Pd$_{2}$Ga (I4/mcm, #140) by DFT-PBEsol → minimum optical phonon frequency ω$_{min}$ at the Γ point (imaginary modes negative) 77.66 cm^-1
NaGaSTe (Ima2), at 4.5 GPa by DFT-r2SCAN → harmonic mean of the directional hole effective masses 0.708 m_e
PdAuP$_{2}$ (P$\bar{3}$m1, #164), P = 2 GPa by DFT-r2SCAN → atomic volume 16.7 Å³ per atom
Cs2LiCrBr6 (P-3m1), spins 120° spiral by LDA+U → total magnetic moment per atom 0.00 μB per atom
KUF$_{6}$ (R$\bar{3}$, #148) by SevenNet-0 (machine-learned potential) → atomic volume 17.9 Å³ per atom
β1-Cu3Al (Fm-3m), +1.5% biaxial strain in the (110) plane, other dimensions held by WC → mean density of states in a window of roughly ±0.2 eV centred on E$_{F}$ 0.272 states/eV per atom, avg. Fermi velocity v$_{F}$ 11.66 10⁵ m/s, E$_{strain}$ 7.154 meV atom⁻¹, avg. in-plane stress (+ = tension) 5.763 GPa
VMoS$_{3}$Se (P3m1, #156) by r²SCAN+D3(BJ) → E$_{f}$ -1.00 eV per atom
K$_{2}$In$_{2}$O$_{2}$TeS (Pmm2, #25) by DFT-r2SCAN → crystal density 3.883 g/cc, average distance from each atom to its closest neighbor 2.376 Å, cell length a 3.626 Å, lattice constant b 4.266 Å, cell length c 13.81 Å, average distance from the In site to its 2 nearest neighbors 2.123 Å